First-principles data

VN (vanadium nitride) (P-6m2), F at a vacancy trap on the V sublattice, F coordinated by 2 V and 4 N, vacancy formation energy included, F referenced to F2 gas and removed V to elemental V by r2SCAN meta-GGA (remark: not checked against measurements) => solution energy (without zero-point energy) 4.19 eV, solution energy (with zero-point energy) 4.25 eV
In-Ga-Zn oxide (amorphous, 5:1:6 metal atomic ratio), Zn atom (bonded to 4 O; 3.19 Å from the defect) at interstitial H (charge -1; as H on metal; nearest metals Zn at 1.7 Å, Zn at 1.8 Å, Zn at 2.9 Å, Zn at 2.9 Å and In at 3.1 Å) by r2SCAN meta-GGA (remark: such values missed their lab check; a learned potential made the glass; usually not the lowest form at this charge) => quadrupole coupling C_Q of ⁶⁷Zn 19.7 MHz, field-gradient asymmetry η 0.30